First-principles data

[DFT-r2SCAN] BeGeP2 (I-42d, No. 122), (111) surface plane (remark: may be polar): specific surface energy = 1.3 J m-2
[r2SCAN+rVV10] ZrSeS2 (P2_1/m, No. 11): density ρ = 4.37 g/cm³, formation energy with respect to competing phases = 54 meV/atom, cohesive energy = 5.04 eV atom⁻¹
[r2SCAN+rVV10] ZrO2 (P4_2/nmc, No. 137): modulus of elasticity in shear = 79 GPa, elastic modulus (E) = 208 GPa [measured: Young's modulus = 205 GPa (298 K, partially stabilised with 3 mol% Y2O3); ZrO2 (monoclinic, P21/c): shear modulus = 96.3 GPa (polycrystal, 298 K)]
[Boltzmann equation in r2SCAN] Cu2CdSiTe2S2 (C2, No. 5): off-diagonal share of κ_lat at 300 K with the r2SCAN meta-GGA = 1.93 %, κ_L,max/κ_L,min at 300 K (r2SCAN, BTE) = 1.13, minimum principal component of κ_ph(300 K) from the BTE at the r²SCAN level = 3.47 W/(m·K), r2SCAN average phonon linewidth-to-frequency ratio at 300 K = 2.8 %, orientation-averaged phonon thermal conductivity at 300 K from r²SCAN Boltzmann transport calculations = 3.75 W/(m·K)
[DFT-r2SCAN] BaCaFeN2 (C2/m, No. 12), (001) surface plane: specific surface energy = 0.5 J m-2
[DFT-r2SCAN] CuCr2Te4 (Fd-3m), (311) surface: specific surface energy = 0.6 J m-2
[DFT-r2SCAN] Hf4PdC3 (P63/mmc), (0001) surface: specific surface energy = 1.7 J m-2
[DFT-r2SCAN] Y6MnSi2S14 (P3, No. 143) (remark: the magnetic order is undecided): max. atomic moment = 4.25 Bohr magnetons, spontaneous magnetization = 0.12 T, energy of the lowest non-ferromagnetic order relative to the ferromagnetic state = -2 meV per magnetic atom
[r2SCAN+rVV10] Ti3Sn7O20 (Cmmm, No. 65): density ρ = 6.22 g/cm³, formation energy with respect to competing phases = 28 meV/atom, cohesive energy = 5.55 eV atom⁻¹
[r2SCAN+rVV10] N2S3O (Cc, No. 9), (22-1) surface plane: specific surface energy = 0.1 J m-2
[DFT-HSE06] Mg2BPN4 (Pmn2_1, No. 31): average volume per atom = 9 Å^3/atom
[r2SCAN, with independent particles] TlNbB2O6 (Pna21), gap: own: largest principal refractive index in the long-wavelength limit = 2.02, WDD single-effective-oscillator energy E_o = 7.2 eV
[anisotropic Eliashberg theory in r2SCAN] Y3ZnS2 (Cmcm), spin-orbit: if heavy: superconducting transition temperature from anisotropic Eliashberg theory in r2SCAN, including any correction for spin-orbit coupling = 1.7 K
[linear response in r2SCAN] BaPd5 (P6/mmm, No. 191): r2SCAN electron-phonon coupling constant λ including any spin-orbit correction = 0.38
[r2SCAN+U] CuVSbO6 (Pc): modulus of elasticity in shear = 75 GPa, elastic modulus (E) = 195 GPa
[DFT-PBEsol] In4SbS8 (Cm), (40-1) surface, another cut: specific surface energy = 0.2 J m-2
[r2SCAN, of the electrons alone, at long wavelengths] ScGaO3 (P6_3cm, No. 185): linear birefringence = 0.016, refractive index n = 2.041
[DFT-HSE06] Na2Zn11Mo12O48 (P1, No. 1): calculated band gap E_g = 5.1 eV
[DFT-r2SCAN] TiGeSi (Cmcm, No. 63): formation energy with respect to competing phases = 81 meV/atom, cohesive energy = 4.85 eV atom⁻¹, D(E_F) = 0.28 per eV per atom
[an optimally tuned hybrid with spin-orbit coupling] orthorhombic SiAs2 (Pbam): calculated band gap E_g = 1.6 eV
[r2SCAN+rVV10] YAgTe2 (P-421m): average volume per atom = 29 Å^3/atom
[optB86b-vdW] GeTe2 (P-3m1, No. 164): density ρ = 6.56 g/cm³, formation energy with respect to competing phases = 78 meV/atom, D(E_F) = 0.59 per eV per atom
[r2SCAN, intrinsic part, bands filled at 300 K] La4GeTe3 (Cmmm, No. 65): σ_SH (r2SCAN, spin ∥ spin current) = 24 ħ/e S/cm, σ_SH (r2SCAN) = -46 ħ/e S/cm
[DFT-r2SCAN] Ti2Sn3O10 (Cmm2, No. 35): electronic dielectric constant = 5.03, lowest Γ-point optical vibrational wavenumber = 35 cm⁻¹, highest Γ-point phonon frequency including LO–TO splitting = 781 cm⁻¹, average frequency ω_avg of the polar lattice vibrations = 44 cm⁻¹